Crystal; Symmetry; System; Method; Remark; Result
Ge3SiO8; R-3; +1.2% biaxial strain in the (0001) plane; MACE-MPA-0 (machine-learned potential); -; "strain energy 4.052 meV per atom; direction-averaged in-plane stress σ_ip (positive for tension) 6.108 GPa"
rutile GeO2; P42/mnm; +3.38% shear strain between [110] and [001]; PET-OMat-S (machine-learned potential); -; "strain energy 4.634 meV per atom; shear stress 4.454 GPa"
LaYO3; P-3m1; +1.6% biaxial strain in the (0001) plane, other dimensions held; PET-OMAD-S (machine-learned potential); -; "strain energy 19.66 meV per atom; direction-averaged in-plane stress σ_ip (positive for tension) 5.163 GPa"
CdI2; -; isolated sheet, +1% biaxial strain in its plane; PET-MAD-S 1.6 (machine-learned potential); -; "strain energy 1.097 meV per atom; mean in-plane 2D stress (positive = tensile) 0.326 N/m"
Sc2InGa3N6; Pm; +2% biaxial strain in the (001) plane; PBEsol; -; "strain energy 11.56 meV per atom; direction-averaged in-plane stress σ_ip (positive for tension) 8.553 GPa"
γ-TiAl; -; +2.4% biaxial strain in the (100) plane; MEAM (force field); -; "strain energy 14.17 meV per atom; direction-averaged in-plane stress σ_ip (positive for tension) 5.660 GPa"
Ba2Cu2PSb; P-6m2; -1% biaxial strain in the (0001) plane; PBEsol; doubtful; strain energy 2.171 meV per atom
Nb5N6; P63/mcm; -1.6% biaxial strain in the (10-10) plane; MACE-MPA-0 (machine-learned potential); -; "strain energy 9.555 meV per atom; direction-averaged in-plane stress σ_ip (positive for tension) -8.626 GPa"